Computed values

According to MPB, on r2SCAN with the gap of HSE06, LiMg2Be8AlN8 [C2/m] has a shortest wavelength with anomalous dispersion in a waveguide of 500 nm. According to MPB, on r2SCAN with the gap of HSE06, La2MoO6 [I4_1/acd, No. 142] has a shortest wavelength with anomalous dispersion in a waveguide of 633 nm. According to MPB, on r2SCAN with the gap of HSE06, Hf4TiSn3O16 [Immm] has a shortest wavelength with anomalous dispersion in a waveguide of 590 nm. At the MPB, on r2SCAN with the gap of HSE06 level, AlSiS3 [P-1, No. 2] shows a shortest wavelength with anomalous dispersion in a waveguide of 645 nm. According to MPB, on r2SCAN+rVV10 with the gap of HSE06, CuAlSi2N4 [Pc, No. 7] has a shortest wavelength with anomalous dispersion in a waveguide of 556 nm. According to MPB, on r2SCAN with the gap of HSE06, GaAl(BO3)2 [R-3] has a shortest wavelength with anomalous dispersion in a waveguide of 499 nm. At the MPB, on r2SCAN with the gap of HSE06 level, NaCuS [R3m, No. 160] shows a shortest wavelength with anomalous dispersion in a waveguide of 1302 nm. At the MPB, on r2SCAN with the gap of HSE06 level, Zn2Be3Si5N10 [Pc, No. 7] shows a shortest wavelength with anomalous dispersion in a waveguide of 494 nm. At the MPB, on r2SCAN with the gap of HSE06 level, ordered Sn0.25Ge0.25Si0.5 [I-42d, No. 122] (remark: the shortest wavelength that was tried) shows a shortest wavelength with anomalous dispersion in a waveguide of 1314 nm. At the MPB, on r2SCAN with the gap of HSE06 level, ZnBeSi2N4 [I-4, No. 82] shows a shortest wavelength with anomalous dispersion in a waveguide of 510 nm. At the MPB, on r2SCAN with the gap of HSE06 level, LiAlP2S6 [P-31c, No. 163] shows a shortest wavelength with anomalous dispersion in a waveguide of 602 nm.